Calculated properties

With DFT (r2SCAN), we obtain for interstitial C next to interstitial H in diamond cubic Si [Fd-3m] (charge +1, Cs symmetry, local vibrational mode: the 5th highest of 7) a harmonic frequency of 736 cm⁻¹, a harmonic frequency with the defect's H replaced by D of 697 cm⁻¹ and a harmonic vibrational wavenumber after ¹²C → ¹³C isotopic substitution of the defect's C of 715 cm⁻¹.